With r²SCAN+rVV10 with HSE06 band edges, we obtain for MgO(100) on a 6H SiC(10-10) substrate (remark: this method missed its lab check) a valence offset (film less substrate) of -1.36 eV and a conduction offset (film less substrate) of 2.42 eV.
Calculations on a Nb5Se4(100) contact on cubic CdSe(110) with r²SCAN+rVV10 with HSE06 band edges (remark: this method failed a lab check: a barrier's change between two metals on one substrate) yield an electron barrier of -0.29 eV and a hole barrier of 1.68 eV.
With r²SCAN+rVV10, we obtain for Mg(0001) grown on InSe(0001) (P6_3/mmc) (remark: this method failed a lab check: work of separation) a work of separation of 0.30 J/m².
With r²SCAN+rVV10, we obtain for the Cu(111)/Ti-terminated Ti2AlC(0001) interface a spacing of 2.25 Å.
Calculations on the Au(111)/CaO(001) interface with r²SCAN+rVV10 (remark: this method failed a lab check: a work of adhesion's change between two substrates) yield a work of separation of 0.87 J/m², a work of adhesion (at most twice the metal's surface energy) of 0.87 J/m² and a contact angle of 107 degrees.
Calculations on AlP(110) on a GaP(110) substrate with r²SCAN+rVV10 with HSE06 band edges (remark: this method missed its lab check) yield a conduction offset (film less substrate) of -0.61 eV.
Calculations on a-Mg0.9Ge0.1O1.1/4H-SiC with dielectric-dependent PBE0 (remark: a learned potential made the glass) yield a computed insulator gap of 5.743 eV.
With r²SCAN+rVV10 with HSE06 band edges, we obtain for a TiSi2(010) (Cmcm) contact on Mg2Sn(111) (remark: this method failed a lab check: a barrier's change between two metals on one substrate) an electron barrier of 0.05 eV and a hole barrier of -0.01 eV.
Calculations on amorphous Ge0.9Tb0.1O1.95 on GaN with r2SCAN (remark: a learned potential made the glass) yield an insulator density of 3.913 g/cm³ and an insulator's optical permittivity of 2.639.
Calculations on polar orthorhombic ZrO2(100) grown on tetragonal MoO2(001) with r²SCAN+rVV10 (remark: an idealized interface; this method failed its lab check) yield an inverse interface capacitance with frozen ions of 3.9 m²/F and an added equivalent oxide thickness with frozen ions of 1.4 Å.
Calculations on Pd(001) on PbWO4(101) (scheelite structure) with r²SCAN+rVV10 yield a spacing of 2.07 Å.
With r²SCAN+rVV10 with HSE06 band edges, we obtain for orthorhombic perovskite BaTiO3(100) on a LaOF(001) substrate a valence offset (film less substrate) of -0.88 eV and a conduction offset (film less substrate) of -3.76 eV.
With r²SCAN+rVV10 with HSE06 band edges, we obtain for PtS2 on InSe (remark: this method failed a lab check: barrier for holes) a hole barrier from the lower sheet into the upper of 0.407 eV.
With r²SCAN+rVV10 with HSE06 band edges, we obtain for the Ir(001)/MoO3(100) interface an electron barrier of 0.38 eV.
With r2SCAN, we obtain for amorphous Al0.7P0.3O1.31N0.33 on GaN (remark: a learned potential made the glass) an insulator density of 2.560 g/cm³ and an insulator's optical permittivity of 2.564.
With r2SCAN, we obtain for a Cu2Sb contact to AlGaN2(000-1) an interface energy of 1.82 J/m².
Calculations on I4/mmm MoSi2(001) on I-42m Zr3GeO8(001) with r²SCAN+rVV10 yield a shortest distance across of 1.63 Å and an interface dipole of 0.05 eV.
Calculations on the Rh(001)/YF3(010) interface with r²SCAN+rVV10 yield a spacing of 2.29 Å.
With r²SCAN+rVV10, we obtain for InGaSb2(112) [zincblende (110)] grown on CdSnAs2(110), coincidence cell 2 a work of separation of 1.26 J/m², a shortest distance across of 2.44 Å and an interface dipole of -0.15 eV.
With r²SCAN+rVV10, we obtain for HfSi(001) grown on GeSe(100) a shortest distance across of 2.44 Å and an interface dipole of 0.01 eV.
With r2SCAN, we obtain for a Nb3Ir contact to Ge(110) an interface energy of 0.85 J/m².
Calculations on a CuTe(001) contact on CdZnTe2(001) [zincblende (100)] with r²SCAN+rVV10 with HSE06 band edges (remark: this method failed a lab check: a barrier's change between two metals on one substrate) yield an electron barrier of 1.50 eV and a hole barrier of 0.02 eV.
With r²SCAN+rVV10, we obtain for ZnO2H2(010) grown on HfS2(0001) a work of separation of 0.31 J/m², a shortest distance across of 2.63 Å and an interface dipole of 0.73 eV.
Calculations on Fm-3m CeO2(111) on F-43m BAs(111)B with r²SCAN+rVV10 with HSE06 band edges yield a valence offset (film less substrate) of -2.87 eV and a conduction offset (film less substrate) of -1.14 eV.